Computed values

Task: estimate the DFT-PBEsol result for the (101) surface of Nb5Cr4Fe in P4/mmm (9.0 Å film) (remark: doubtful).
Answer: magnetization M 0.37 Bohr magnetons per atom